First-principles data

[DFT-PBEsol] tetragonal BaTiO3 (P4mm): lattice constant of the cubic crystal in PBEsol = 3.97 Å, lowest polar frequency in PBEsol = -186 cm⁻¹, negative if imaginary, depth of the deepest polar well in PBEsol = 20 meV per formula unit, polarisation at the well's bottom in PBEsol = 39.7 μC/cm², polar mode's effective charge in PBEsol = 10.15 e